First-principles data

crystal & case & theory & remark & transition level above valence band of Si (+1/0) [eV] \\
\hline
H_i near the SiO$_{2}$/Si(001) interface in model 2 & 1.2 Å into the Si from interface 1, bonded to 2 Si at charge +1, bonded to 1 O at charge -1 & HISS & one site in one model; the same calculation in HSE06 missed its lab check & 0.68 \\